First-principles data

Task: estimate the r²SCAN-D4//ωB97X-D3(BJ) result for the gas-phase electron-impact dissociative ionization e + Ir(SiH₃)(CO)₂ → Ir(CO)₂⁺ + SiH₃ + 2e (remark: not checked against measurements; a ground state's spin is unsure).
Answer: thermochemical threshold energy at 0 K 11.37 eV

Task: estimate the B2GP-PLYP-D3(BJ)//ωB97X-D3(BJ) result for the gas-phase DEA reaction SbBr₃ + e⁻ → SbBr₂ + Br⁻ (remark: not checked against measurements).
Answer: thermochemical threshold energy at 0 K -0.49 eV

Task: estimate the ωB97M-V//ωB97X-D3(BJ) result for the gas-phase dissociative ionization e⁻ + EtOH → C2H5 + OH⁺ + 2 e⁻ (parent molecule: ethanol).
Answer: thermochemical threshold energy at 0 K 16.94 eV

Task: estimate the CCSD(T)//ωB97X-D3(BJ) result for the dissociative (e,2e) reaction of gas-phase MoO₂I leading to neutral MoOI and the O⁺ ion (remark: not checked against measurements; a large triples correction).
Answer: thermochemical threshold energy at 0 K 19.85 eV

Task: estimate the ωB97M-V//ωB97X-D3(BJ) result for the gas-phase ion-pair formation e⁻ + Mn(MeCp)(CO)2 → Mn(CO)2⁺ + MeCp⁻ + e⁻ (remark: not checked against measurements; a ground state's spin is unsure).
Answer: thermochemical threshold energy at 0 K 8.26 eV

Q: What does r²SCAN-D4//ωB97X-D3(BJ) give for the gas-phase DEA reaction GeBrI + e⁻ → GeBr + I⁻ (remark: not checked against measurements)?
A: The thermochemical threshold energy at 0 K is -0.21 eV.

Task: estimate the r²SCAN-D4//ωB97X-D3(BJ) result for the gas-phase dissociative electron attachment e⁻ + GeCl2(OMe) → GeCl(OMe)⁻ + Cl (remark: not checked against measurements).
Answer: thermochemical threshold energy at 0 K 1.16 eV

Q: What does r²SCAN-D4//ωB97X-D3(BJ) give for the gas-phase dissociative ionization e⁻ + Si(vinyl)3 → Si(vinyl)2⁺ + C2H3 + 2 e⁻ (remark: not checked against measurements)?
A: The thermochemical threshold energy at 0 K is 10.56 eV.